HSE06 run on Sr3GeO in Pnma, no. 62, (100)-oriented surface, 3.5 Å film finished: calculated Eg = 0.35 eV
r2SCAN run on TiCoNiCu in P4mm, no. 99, (110)-oriented surface, 4.2 Å film finished: calculated Eg = 0.00 eV
r²SCAN+rVV10 run on CoRu3Ni3 in Imm2, no. 44 finished: calculated Eg = 0.00 eV
HISS+SOC run on Ga5PAs3Sb in Cm, no. 8 finished: calculated Eg = 1.40 eV
r2SCAN run on ScCuSe2, thin (110)-oriented layer, about 11 Å thick (on the ordered crystal's own axes) finished: calculated Eg = 1.14 eV
HSE06 run on AgBiSTe in P4/nmm, (100) surface, 7.0 Å film finished: calculated Eg = 0.00 eV
GLLB-SC run on Sr4AsPClBr in P2/m, no. 10 finished: calculated Eg = 3.19 eV
r²SCAN+rVV10 run on CoTeI in C2/m, no. 12 finished: calculated Eg = 0.45 eV
r²SCANh run on CsRbScAgF6 in R3 finished: calculated Eg = 4.95 eV
HSE06 run on CaCu3Ge4O12 in Im-3, no. 204 finished: calculated Eg = 3.90 eV
PBEsol run on Ni3B2 in C2/m finished: calculated Eg = 0.00 eV
HISS+SOC run on Cs2Al2P2S in C2/m, no. 12, (110)-oriented surface, 11.2 Å film finished: calculated Eg = 2.95 eV
N12-SX run on HgZn2SSe2 in I-4m2, no. 119 finished: calculated Eg = 1.41 eV
HSE06+D3(BJ) run on ordered AtBr2.5Cl0.5 in Cm, no. 8 (remark: doubtful: it relaxed to a cell whose proportions differ from the given one's by over 8%) finished: calculated Eg = 2.04 eV
r²SCAN+rVV10 run on Y2CoMnO6 in P21/c, no. 14, (010)-oriented surface, 5.6 Å film finished: calculated Eg = 0.63 eV
HSE06@PBE run on InAlPAs in Pmn21, (100) surface, 6.1 Å film finished: calculated Eg = 1.29 eV